Computed values

r²SCAN run on EuAg2InS4 (space group I-42m) finished: μ_Eu = 6.67 μB
r²SCAN run on Y2UPuO8 (yttrium uranium plutonium oxide) (space group Pmmm, orthorhombic) finished: μ_U = 0.07 μB, μ_Pu = 3.62 μB
r2SCAN+U+rVV10 run on Rb3AgMn2Br9 (rubidium silver manganese bromide) (space group P-3m1, trigonal) finished: μ_Ag = -0.16 μB, μ_Mn = 4.39 μB
r2SCAN+rVV10 run on RbTlPaCl6 (rubidium thallium protactinium chloride) (space group P-31c, trigonal) finished: μ_Pa = 0.93 μB
r²SCAN run on ZrMnSb2 (space group P-3m1) finished: μ_Zr = 0.16 μB, μ_Mn = 4.02 μB, μ_Sb = -0.07 μB
r2SCAN+U run on Sr6Co2RuO12 (space group C2/m) finished: μ_Co = 1.72 μB, μ_Ru = 1.48 μB
r²SCAN run on intermetallic SrFeSn3 (space group I4mm, tetragonal) finished: μ_Sr = -0.05 μB, μ_Fe = 2.40 μB
r2SCAN+U run on Ag2CuPuO6 (silver copper plutonium oxide) (space group C2/m, monoclinic) finished: μ_Ag = -0.12 μB, μ_Cu = 0.32 μB, μ_Pu = 1.32 μB
r²SCAN run on intermetallic WFe4Ni (space group F-43m, cubic) finished: μ_W = -0.93 μB, μ_Fe = 2.22 μB, μ_Ni = 0.41 μB
r²SCAN run on Ag4OF (space group P2/m) finished: μ_O = 0.15 μB
r2SCAN+U run on K2TlPuBr6 (potassium thallium plutonium bromide) (space group P21/c, monoclinic) finished: μ_Pu = 4.81 μB
r²SCAN run on CaZrRuO6 (calcium zirconium ruthenium oxide) (space group P-31c, trigonal) finished: μ_Ru = 1.13 μB, μ_O = 0.06 μB
r2SCAN+rVV10 run on F8H2KTc (space group P-1, triclinic) finished: μ_Tc = 1.06 μB
r²SCAN run on Ce4N2Te2S (space group C2/m) finished: μ_N = -0.04 μB
r²SCAN run on Pu2Ir5B4 (plutonium iridium boride) (space group Fmmm, orthorhombic) finished: μ_Pu = 4.96 μB
r²SCAN run on intermetallic Mg2Co3Ga (space group P63/mmc, hexagonal) finished: μ_Mg = -0.07 μB, μ_Co = 1.61 μB, μ_Ga = -0.03 μB